Simulation summary

bare Cu(110) surface, reaction H2 → H* + H*, 10 Pa gas pressure, 1.08 nm² cell / transition-state theory on optB88-vdW//r²SCAN+rVV10 (remark: r2SCAN+rVV10 missed its lab check on barriers; assumes that the H is carried off) / base-10 logarithm of the per-site net rate in s⁻¹ at 150 °C, assuming no competing reactions: -3.4 / base-10 logarithm of the per-site net rate in s⁻¹ at 250 °C, assuming no competing reactions: -2.2 / base-10 logarithm of the per-site net rate in s⁻¹ at 350 °C, assuming no competing reactions: -1.3 / base-10 logarithm of the per-site net rate in s⁻¹ at 450 °C, assuming no competing reactions: -0.7
monoclinic (P21/c) Hf0.5Zr0.5O2 with Y on 12.5% of the cation sites and compensating vacancies on 3.12% of the O sites, clamped to the polar phase's (001) plane at -2% biaxial strain, in its own lowest orientation, one quasi-random Hf14Zr14Y4O62 cell / r²SCAN+rVV10 / crystal density: 7.758 g/cm³ / effective polar phonon wavenumber: 355 cm⁻¹
alpha-AlF3, Ta at the Al position (TaAl), under the most favourable growth conditions for the dopant, Δμ_Ta = -0.07 eV and Δμ_Al = -3.04 eV relative to the elemental phases / r²SCAN with HSE06 band edges (remark: not checked against measurements) / formation energy at the VBM for charge state +1: -4.54 eV / formation energy at the VBM for charge state 0: 2.44 eV / formation energy at the VBM for charge state -1: 11.65 eV / energy of defect formation with the Fermi level at the gap centre: 0.71 eV
monoclinic HfO2 in P21/c, No. 14, vacancy–Si complex (VO–SiHf), charge +2, at a 3-fold site of O and a 4-fold site of O, C1 symmetry, local vibrational mode: the highest of 2 / DFT (r2SCAN) (remark: its lab check passed, but had no case like this; may lie within the host's longitudinal optical band) / harmonic vibrational wavenumber: 851 cm⁻¹ / ω_harm (defect ²⁸Si → ³⁰Si): 847 cm⁻¹
beta-Si3N4, vacancy–C complex (VN–CSi), charge state +3, Cs symmetry / HSE06 at r²SCAN's lattice / mean C–N distance (defect C to 3 N neighbours): 1.388 Å
amorphous In-Ga-Zn-O (In:Ga:Zn = 1:2:1), O atom (bonded to 1 In, 2 Ga and 1 Zn; 2.86 Å from the defect) at an O vacancy (charge +2; the missing O was bonded to 2 Ga and 1 Zn; nearest metals Zn at 2.2 Å, Ga at 2.3 Å, Ga at 2.6 Å, Zn at 3.3 Å and Zn at 3.5 Å) / DFT (r2SCAN) (remark: such values missed their lab check; a learned potential made the glass) / ¹⁷O C_Q: -2.26 MHz / asymmetry parameter η of the electric field gradient tensor: 0.34
Sm-doped polar orthorhombic Hf0.5Zr0.5O2 (Pca2₁) with Sm on 12.5% of cation sites and charge-compensating vacancies on 3.12% of O sites, no applied stress, random alloy modelled by one Hf14Zr14Sm4O62 SQS, single-domain, axis convention: 1 the longest axis, 3 parallel to P on the fluorite-referenced branch / DFT (PBEsol) (remark: not checked against measurements; the polar phase is strongly distorted) / C44: 65 GPa / C55: 61 GPa / C66: 77 GPa
TaSi2 in P6222, No. 180, Mn at the Si position (MnSi), Δμi ≤ 0 and vacancy E_f ≥ 0 as the only bounds on the rich limits, no limits from other compounds / PBEsol on r²SCAN geometries (remark: not checked against measurements) / dissolution energy of Mn from bulk Mn (Ta-rich): 0.55 eV / dissolution energy of Mn from bulk Mn (Si-rich): 1.42 eV
electron ionization of gaseous Ni(C2H4)(CO)2 with neutral loss of Ni(C2H4)(CO) to leave CO⁺ and 2 free electrons / ωB97M-V//ωB97X-D3(BJ) (remark: not checked against measurements) / 0 K thermochemical threshold energy: 15.70 eV
amorphous In-Ga-Zn-O (In:Ga:Zn = 5:1:6), Zn atom (bonded to 4 O; 4.00 Å from the defect) at an O vacancy holding two H (charge 0; as two H on metals; the missing O was bonded to 2 In and 1 Ga; nearest metals Ga at 1.8 Å, In at 2.1 Å, Zn at 3.0 Å, In at 3.2 Å and Zn at 3.4 Å) / HSE06 on r²SCAN geometries (remark: such values missed their lab check; a learned potential made the glass; includes a lasting rearrangement of the glass) / electric quadrupole interaction constant C_Q(⁶⁷Zn): 21.4 MHz
Al_Ta antisite 4.0 Å below the Al-terminated Al3Ta(110) surface / rev-vdW-DF2 (remark: this method missed its lab check on pure metals) / E_f(Al_Ta) with respect to solid Al and Ta: 1.89 eV
hydrogen transfer from adsorbed CHNH2 to the N-terminated ε-TaN(10-11) surface to form adsorbed CHNH / optB88-vdW//rev-vdW-DF2 (remark: not checked against measurements) / reaction energy for separately adsorbed reactants and products: -1.36 eV